Calculated properties

| Formula | Space group | System | Theory | Remark | Result |
|---|---|---|---|---|---|
| Pt | Fm3̄m, cubic | freestanding 0.68-nm-thick (111)-oriented thin film, slab of 3 atomic layers, ordered Cl adlayer (7.5 atoms/nm²) on the top surface, 300 K, transport along [101̄] | GGA-PBEsol | not checked against measurements; the adsorbed atoms are so close that they probably repel and overlap | ballistic conductance per width 12.6 G₀/nm; ballistic conductance per cross-sectional area 1.44 ×10¹⁵ S/m²; ratio to the bulk's ballistic conductance per area 0.674; ratio to the bulk's conductivity (at the same constant relaxation time) 0.545; ratio to the clean film's ballistic conductance (along the same crystal direction) 0.753 |
| Cl_O at a singly Hf-coordinated O dangling-bond site near the amorphous HfO₂/1L-WS₂ interface | - | a-HfO₂ side of interface 1, d = 2.0 Å | r2SCAN+rVV10 | one site in one model; shallow levels aren't counted | stable charge across the gap of monolayer WS2 0.00 e |
| wet-etch step in which H₃PO₄ in water breaks the Hf-O bond of the HfO₂ cluster model HfF₃-OHf(OH)₃ | - | 1 M etchant, 3 extra explicit solvent waters, competing path to the lowest found, bond from metal to incoming group forms first | ωB97M-V/SMD//B3LYP-D4 | this method missed its lab check; the metal has fewer neighbors than in many solids, so may react far more easily than its film; the metal may hold too few waters; ωB97M-V's barriers on metals are below measured ones; forms with a further bridge, which can be much lower, were left out | Gibbs energy barrier at 25 °C (largest rise from the reactants or any minimum reached first) 57.6 kJ/mol |
| 2H-MoSe₂:Re (P63/mmc, [Re] = 6.7×10²⁰ cm⁻³, 4.17% of Mo sites) | - | bulk layered material, ordered neutral dopants, lattice constants fixed at pristine r2SCAN+rVV10 values, SOC neglected | HSE06 on r2SCAN+rVV10 geometries | not checked against measurements | band velocity relative to the undoped band's (corrected for the array's band folding, at the Fermi surface) 1; spectral weight kept by the unfolded band (at the Fermi surface) 85 %; share of the band on Re (at the Fermi surface) 4.8 %; share of the band on the replaced atom before doping (at the Fermi surface) 3.1 % |
| anatase TiO₂ supercell of 16 formula units with 1 Al and 1 P substituting for Ti | - | most stable configuration found, cell and ions fully relaxed, P1 symmetry, ideal anatase axes (a ≤ b), single-domain response at fixed strain, T = 0 K | LDA | the same calculation in r2SCAN+rVV10 missed its lab check; the cell is polar, so this may be a frozen ferroelectric's response | static permittivity along a 39.6 |
| InMe3 adsorbed on bare tetragonal W2N(001), of the β-Mo2N type | - | coverage 0.68 per nm², reacted: split into InCH3 (on W) and 2 × CH3 (on W), 2 In-C bonds opened | rev-vdW-DF2 | the surface is metastable, as it has a lower form | shortest bond from adsorbate C to surface W 2.18 Å |
| the Σ5 (310)[001] symmetric tilt grain boundary in CsCl-type NiAl | - | pulled along its normal at 0 K with the lateral lattice held, 112-site bicrystal 5.7 Å across at its narrowest with boundaries 13 Å apart, 450 eV cutoff, strain counted from the clean bicrystal's length | r²SCAN | - | distance between the Ni-Ni neighbours that the load stretches most (at 0% strain) 2.36 Å; radius of the largest void, to the nearest nucleus (at 0% strain) 2.1 Å |
| single ZrSe₂ sheet on a polar monolayer Ga₂Se₃ substrate of the α-In₂Se₃ structure type | - | 1×1 ZrSe₂ overlayer on the sixfold side of a 1×1 polar layer strained to match it, polarization directed away from the overlayer | r2SCAN+rVV10 | not checked against measurements | electrostatic potential step (vacuum above minus below) -1.267 V |
| amorphous In-Ga oxide (In:Ga = 1:2) | - | In atom (bonded to 5 O at 2.04 to 2.26 Å), defect-free, quenched sample 3 | LAK on r2SCAN geometries | such values missed their lab check, which had only other elements; a learned potential made the glass | quadrupole coupling C_Q of ¹¹⁵In -168 MHz |
| zinc-blende AlAs | F-43m | O on As's site next to interstitial H, charge 0 | r²SCAN | such values missed their lab check, which had only other elements; one k-point can split like atoms by about 0.3 eV | initial-state Al 2p binding-energy shift from the perfect crystal (one atom 1.5 Å from the defect's centre) 0.84 eV; initial-state Al 2p binding-energy shift from the perfect crystal (one atom 2.5 Å from the defect's centre, the lower in value of 2 sorts there) 0.03 eV; initial-state Al 2p binding-energy shift from the perfect crystal (mean over 2 atoms 2.5 Å from the defect's centre, the higher in value of 2 sorts there) 0.59 eV; initial-state Al 2p binding-energy shift from the perfect crystal (mean over 2 atoms 4.3 Å from the defect's centre) -0.08 eV; initial-state Al 2p binding-energy shift from the perfect crystal (mean over 2 atoms 4.8 Å from the defect's centre) -0.10 eV |
| intermediate in the aqueous oxidation of the Si-Si bond of SiF2-Si on an edge of a ten-atom cage cut from silicon and capped with H, as on a (100) face (a cluster model of silicon) by H2O2 with HF | - | 3 further explicit waters, etchant at 1 mol/L, its parts already together, multistep oxidation; at this point: adduct | ωB97M-V/SMD//B3LYP-D4 | - | Si-Si Wiberg bond order (bond to the leaving group) 0.88; intrinsic atomic orbital charge on the central Si 1.17 e; intrinsic atomic orbital charge on the leaving Si -0.04 e; Si-O Wiberg bond order (new bond) 0.47 |
| an O vacancy with added F near the interface of amorphous Al2O3 on amorphous InGaZnO4 | - | 0.7 Å into the amorphous InGaZnO4 from interface 2 | r²SCAN | one site in one model; a lower structure may be missing; not checked against measurements | binding energy (positive if bound) relative to interstitial F 6.3 Å into the amorphous InGaZnO4 (Fermi level at the VBM of amorphous InGaZnO4) 2.27 eV |
| a-In-Zn-O (cation ratio In:Zn = 2:1) | - | O atom (bonded to 4 In at 2.09 to 2.27 Å), quenched sample no. 8, free of defects | r2SCAN with semicore states | such values missed their lab check; a learned potential made the glass | quadrupole coupling C_Q of ¹⁷O -1.65 MHz |
| Hf₀.₅Zr₀.₅O₂:Lu (Pca2₁, 6.25% cation-site substitution, 1.56% of O sites vacant for charge balance) | - | (111) film, -2% biaxial strain, one Hf₁₅Zr₁₅Lu₂O₆₃ SQS, lowest-barrier unconstrained switching path found, 32 f.u. | GGA-PBEsol | not checked against measurements | switching barrier 31.0 meV per formula unit |
| a-Ga-Zn-O (cation ratio Ga:Zn = 1:5) | - | O atom (bonded to 3 Zn; to 4 Zn without the defect; 2.36 Å from the defect) at an O vacancy (charge +2; the missing O was bonded to 4 Zn; nearest metals Zn at 2.1 Å, Zn at 2.6 Å, Zn at 2.7 Å, Zn at 2.8 Å and Zn at 3.4 Å) | HSE06 on r2SCAN geometries | such values missed their lab check; a learned potential made the glass | quadrupole coupling C_Q of ¹⁷O 3.02 MHz |
| amorphous In-Zn oxide (In:Zn = 1:1) | - | O atom (bonded to 3 In and 1 Zn; 3.62 Å from the defect) at an O vacancy (charge 0; the missing O was bonded to 1 In and 3 Zn; nearest metals In at 1.9 Å, Zn at 2.0 Å, Zn at 2.3 Å, Zn at 2.4 Å and In at 2.9 Å) | r²SCAN | not checked against measurements; a learned potential made the glass; it may ionize in a larger cell; with the core hole its sign may differ | initial-state O 1s binding-energy shift (relative to its element's mean in the defect-free film) -0.11 eV; initial-state O 1s binding-energy shift (relative to the same atom without the defect) 0.03 eV |
| Zn at the Σ27 (115)[1-10] symmetric tilt grain boundary in fcc Cu | - | substituting for Cu, 1.0 solute atoms per nm² | LAK + Landauer transport | the same calculation in r2SCAN missed its lab check on pure metals' clean boundaries; may depend on the cell's size; may not be converged; the boundary changed form in its last relaxation | specific resistance added to the clean boundary's 0 fΩ m²; specific resistance 0.124 fΩ m²; mean electron reflection probability 12.3 %; Landauer conductance per area 0.9885 ×10¹⁵ S/m² |
| atomic Cl adsorbed on Si-terminated IrSi(011) (axes b < a < c) precovered with 7.6 Cl per nm² | - | 1.57 nm² cell | rev-vdW-DF2 | the layer rearranges into a higher form than its reference, and a lower one may exist | shortest bond from adsorbate Cl to surface Si 2.06 Å |
| zinc-blende GaP | F4̄3m, cubic | gallium antisite on the phosphorus site, total magnetic moment 3 μB for q = +1 and 2 μB for q = 0 | HISS | the spin is unsure; such values missed their lab check | vertical emission energy if radiative (electron capture at charge +1) 1.57 eV; vertical photoionization energy (electron release from charge 0) 2.24 eV; vertical emission energy if radiative (hole capture at charge 0) 0.31 eV; vertical photoionization energy (hole release from charge +1) 0.97 eV |
| bixbyite In₂O₃ | Ia3̄, cubic | magnesium-silicon pair (Mg(In)–Si(In)), charge +1, spin 1/2, on the In site with 6 O at a mean 2.18 Å and the In site with 6 O at a mean 2.19 Å, about C1 symmetry, nucleus: O with 1 Si at 1.68 Å and 1 In at 2.34 Å, 2.62 Å from the atom with the most spin | PBEsol on HSE06 geometries | a lower, rearranged state exists | isotropic ¹⁷O hyperfine coupling a -2.83 MHz; axial ¹⁷O hyperfine coupling b (A∥ = a + 2b) -16.6 MHz; quadrupole coupling eQVzz/h of ¹⁷O -3.51 MHz; net spin on the atom (in its Voronoi cell) 0.103 electrons |
| bilayer of H-WSeTe (Te-W-Se from the bottom) on H-WSeTe (Se-W-Te from the bottom) in AbA CbC stacking | - | sites labeled bottom to top, uppercase for anions and lowercase for cations | optB86b-vdW | not checked against measurements | interlayer shear mode of rigid layers 5.9 cm-1; interlayer breathing mode of rigid layers 20.9 cm-1 |
| the first transition state in the aqueous cleavage of the Si-O bond of Si(OSiH3)F2-OSiH3 (a cluster model of SiO2) by HF2⁻ | - | 1 further explicit water, etchant at 1 mol/L, associative path; at this point: Si-F forms | ωB97M-V/SMD//B3LYP-D4 | - | Si-O Wiberg bond order (bond to the leaving group) 0.75; intrinsic atomic orbital charge on the central Si 2.03 e; intrinsic atomic orbital charge on the leaving O -1.02 e; Si-F Wiberg bond order (forming bond) 0.17 |
| clean TiN(100) surface | - | ordered monolayer of the amine C10H6F17N (R-NH2 → RNH2*, R = 1H,1H,2H,2H-perfluorodecyl) | rev-vdW-DF2 | not checked against measurements; a small difference, which magnifies errors | reaction energy per added molecule (on going from 2.80 to 3.20 per nm², negative if favourable) -2.0 eV; reaction energy per added molecule (on going from 3.20 to 3.74 per nm², negative if favourable) -1.1 eV |
| adsorbate-free Ir(111) surface | - | ordered monolayer of the phosphonic acid C12H24F3O3P (R-PO(OH)2 → RPO3H* + ½ H2, R = 12,12,12-trifluorododecyl), 3.93 molecules/nm², 1 per cell | rev-vdW-DF2 | not checked against measurements; a thicker slab probably binds a little more strongly | reaction energy per molecule (from the uncoated surface and the gas, negative if favourable) -2.26 eV; reaction energy per area (from the uncoated surface and the gas, negative if favourable) -8.9 eV/nm² |